Computed values

formula, space group, system, method, remark, result, experiment
laitakarite (Bi4Se3), R-3m, +2% biaxial strain in the (0001) plane, rVV10, -, lowest optical-branch frequency at the BZ center (negative for an imaginary mode) 25.02 1/cm, -
Rb2CsKAg4S4, No. 12, -, PBEsol, -, enthalpy of formation -0.7 eV per atom, -
YRu2GeSi, No. 107, "+3% biaxial strain in the (001) plane, other dimensions held", HSE12+SOC, -, computed VBM–CBM gap 0.0 eV, -
Cd3Zn2Se2Te3, No. 160, -1.5% biaxial strain in the (0001) plane, r2SCAN, -, cell volume per atom 29 Å³/atom, -
MAX-phase Nb2GaC, -, "+2.4% biaxial strain in the (11-20) plane, other dimensions held", PBEsol, -, lowest optical-branch frequency at the BZ center (negative for an imaginary mode) 73.88 1/cm, -
CdBeZn2S4 (cadmium beryllium zinc sulfide), No. 160, -, PET-OMat-S (machine-learned potential), without LO-TO splitting, ω_max(Γ) 584 1/cm, -
AlHfZn, I4mm, on the lattice of MgHfZn, r2SCAN, -, phonon resistivity ρ_ph perpendicular to c at room temperature 24.26 micro-ohm cm; e-ph resistivity at room temperature (I ∥ c) 38.35 micro-ohm cm; electron-phonon coupling constant λ 0.599; mean free path of electrons at room temperature 4.778 nm, -
LuZr3N4 (lutetium zirconium nitride), No. 221, -, HSE06, doubtful: it includes the strain energy of another functional's geometry, enthalpy of formation -1.9 eV per atom, -
Y2CN2O2, No. 194, -, HSE06, -, computed minimum direct band gap 5.215 eV, -
Co2InGe2 (cobalt indium germanide), No. 164, -, PET-OMat-S (machine-learned potential), -, B_0 115 GPa, -
Ti2SnAsTe2, No. 115, -, PBEsol+DMFT, -, max. long-lived d moment (PM state) 0.195 μB; largest instantaneous d-electron local moment 1.636 μB; mass enhancement m*/m 1.218, -
GaAl3AsSb3, No. 160, -, TASK, -, computed minimum direct band gap 1.296 eV, -
Fr2WOCl5, No. 107, -, r²SCAN+SOC, -, density of states within about 0.2 eV of the Fermi energy 0.526 states/eV per atom, -
WTi3Si2Ge2, No. 47, -, r²SCAN+SOC, doubtful: it includes the strain energy of another functional's geometry, enthalpy of formation -0.3 eV per atom, -
CaZr2TeO8, No. 65, -, AM05, -, hole effective mass m_h* harmonically averaged over directions 2.325 m₀, -
RbCdYBr5Cl, No. 1, "+2% uniaxial strain along [001], other dimensions held", PBEsol, -, lowest optical-branch frequency at the BZ center (negative for an imaginary mode) 30.59 1/cm; one-third of the trace of the high-frequency dielectric tensor 3.068; isotropically averaged refractive index n(λ → ∞) 1.752, -
ReB2 (rhenium boride), No. 166, +1.6% biaxial strain in the (10-10) plane, r2SCAN, -, (10-10) out-of-plane strain -0.966 %, -
SnI3 (tin iodide), No. 12, -, HSE06+D3, -, computed VBM–CBM gap 2.6 eV, -
Li2HgTe2, I4/mmm, -, PBEsol, -, enthalpy of formation -0.5 eV per atom, -
Sn3TeSeI2, No. 8, -, PBEsol, -, computed VBM–CBM gap 0.7 eV, -
ScBN2, No. 10, -, PBEsol, -, cell volume per atom 10 Å³/atom, -
Y6Al2O (yttrium aluminum oxide), No. 225, -, r2SCAN, -, modulus of rigidity (Hill average) 39.84 GPa; modulus of elasticity (Hill average) 99.42 GPa; stiffness matrix element C11 107.5 GPa; stiffness matrix element C12 44.82 GPa; stiffness matrix element C44 46.79 GPa; Poisson's ratio from the Hill-averaged bulk and shear moduli 0.248, -
C6H4ClNO2, No. 1, at 3 GPa, HSE06+D3(BJ), -, lowest optical-branch frequency at the BZ center (negative for an imaginary mode) 79.57 1/cm, -
Al4N3P, No. 156, -, PBEsol, -, enthalpy of formation -1.0 eV per atom, -
TaW5, Cmmm, -, r2SCAN, -, lowest optical-branch frequency at the BZ center (negative for an imaginary mode) 152.6 1/cm, -
BaCa2Zn2, Cmmm, -, LDA, doubtful: it includes the strain energy of another functional's geometry, enthalpy of formation -0.1 eV per atom, -
Mg2SiO4, No. 122, at 3 GPa, DD-r²SCANH, -, computed minimum direct band gap 9.266 eV, "Mg2SiO4 (forsterite, Pnma) at ambient pressure: band gap 8.4 eV (single crystal)"
Cd5OSe4, No. 119, -, r2SCAN, -, cell volume per atom 26 Å³/atom, -
1T-HfSe2, -, -, rev-vdW-DF2, -, cell volume per atom 25 Å³/atom, -
SnZn3Se2STe, Cm, -, PBEsol, -, ε_s 16, -
intermetallic Ti4NiAg, No. 65, -, PBEsol, without LO-TO splitting, ω_max(Γ) 310 1/cm, -
Li3Ag2AuAt6, No. 157, -, HSE06, -, ΔH_mix relative to LiAgAt2 (P3m1) and LiAuAt2 (P3m1) 1.314 meV atom⁻¹, -